DFT results

PET-OMat-S+D3(BJ) (machine-learned potential) gives the ordered Hf$_{0.5}$Zr$_{0.5}$O$_{2}$ (110) surface (I4$_{1}$/a) (film thickness 7.1 Å) an E$_{surf}$ of 1.4 J/m^2.

MACE-MPA-0 (machine-learned potential) predicts that the NbTiP$_{2}$ (100) surface (Imm2) (film thickness 8.3 Å) has an E$_{surf}$ of 2.4 J/m^2.

PET-MAD-S 1.6 (machine-learned potential) predicts that the In$_{6}$P$_{5}$As (010) surface (Cm) (film thickness 18.8 Å) has an E$_{surf}$ of 0.7 J/m^2.

PET-MAD-S 1.6 (machine-learned potential) gives the PdIrSi$_{2}$ (100) surface (Pmn2$_{1}$) (film thickness 3.5 Å) an E$_{surf}$ of 1.5 J/m^2.

DFT-PBEsol predicts that the δ-Ni$_{3}$Nb (100) surface (film thickness 8.4 Å) has an E$_{surf}$ of 2.5 J/m^2.

DFT-PBE predicts that the rutile-type tungsten dioxide (001) surface (film thickness 5.3 Å) (remark: doubtful: it includes the strain energy of another functional's geometry) has an E$_{surf}$ of 1.3 J/m^2.

PBEsol+D3(BJ) predicts that the GaInAsSb (11$\bar{2}$0) surface (R3m) (film thickness 6.6 Å) (remark: doubtful: it includes the strain energy of another functional's geometry) has an E$_{surf}$ of 0.8 J/m^2.

WC gives the (11-20) surface of Pb3Sn2S4Se (R3m) (4.2 Å film) (remark: doubtful: it includes the strain energy of another functional's geometry) an E$_{surf}$ of 0.3 J/m^2.

EAM (force field) gives the (110) surface of fluorite-type Al2Cu (Fm-3m) (16.4 Å film) an E$_{surf}$ of 1.0 J/m^2.

DFT-PBEsol gives the NiRh$_{2}$Fe (11$\bar{2}$0) surface (P$\bar{6}$m2) (film thickness 6.5 Å) (remark: doubtful) an E$_{surf}$ of 2.9 J/m^2.

DFT-PBE gives the MgCdSSe (11$\bar{2}$0) surface (P3m1) (film thickness 4.2 Å) (remark: doubtful: it includes the strain energy of another functional's geometry) an E$_{surf}$ of 0.4 J/m^2.

PET-OMAD-S (machine-learned potential) predicts that the (11-20) surface of S (Pm-3m) (5.3 Å film) has an E$_{surf}$ of 0.0 J/m^2.

DFT-r2SCAN gives the NbTaAsP (010) surface (Pc) (film thickness 9.6 Å) an E$_{surf}$ of 2.0 J/m^2.

DFT (LDA) predicts that the rocksalt zirconium nitride (001) surface (Fm$\bar{3}$m) (film thickness 9.2 Å) (remark: doubtful: it includes the strain energy of another functional's geometry) has an E$_{surf}$ of 1.9 J/m^2.

r2SCAN+rVV10 predicts that the ordered Ge$_{0.5}$Si$_{0.5}$O$_{2}$ (110) surface (I4$_{1}$md) (film thickness 6.5 Å) has an E$_{surf}$ of 1.5 J/m^2.

DFT-PBE predicts that the B1 lithium hydride (110) surface (film thickness 12.6 Å) has an E$_{surf}$ of 0.7 J/m^2.

PET-OMat-S+D3(BJ) (machine-learned potential) predicts that the ordered Sc$_{0.6}$In$_{0.4}$N (100) surface (C2/m) (film thickness 9.3 Å) has an E$_{surf}$ of 3.1 J/m^2.

DFT-PBEsol gives the Ti$_{3}$Se$_{4}$ (0001) surface (P6$_{3}$/m) (film thickness 8.9 Å) (remark: doubtful: it includes the strain energy of another functional's geometry) an E$_{surf}$ of 0.9 J/m^2.

PET-OMat-S (machine-learned potential) predicts that the orthorhombic platinum silicide (001) surface (Pnma) (film thickness 15.0 Å) has an E$_{surf}$ of 1.4 J/m^2.

MACE-MPA-0 (machine-learned potential) gives the PdPtGe$_{2}$ (100) surface (Pmn2$_{1}$) (film thickness 5.5 Å) an E$_{surf}$ of 1.1 J/m^2.

PET-MAD-S 1.6 (machine-learned potential) gives the W$_{3}$Nb$_{2}$ (010) surface (Fmmm) (film thickness 4.5 Å) an E$_{surf}$ of 2.9 J/m^2.

DFT (LDA) predicts that the ordered In$_{0.5}$Al$_{0.5}$Sb (11$\bar{2}$0) surface (R3m) (film thickness 9.0 Å) (remark: doubtful: it includes the strain energy of another functional's geometry) has an E$_{surf}$ of 0.6 J/m^2.

DFT-PBE predicts that the (11-20) surface of AgSbTe2 (R-3m) (4.3 Å film) (remark: doubtful: it includes the strain energy of another functional's geometry) has an E$_{surf}$ of 0.2 J/m^2.

DFT-r2SCAN gives the Ir$_{2}$TaZrSi$_{2}$ (100) surface (Pmn2$_{1}$) (film thickness 3.9 Å) (remark: doubtful: it includes the strain energy of another functional's geometry) an E$_{surf}$ of 2.4 J/m^2.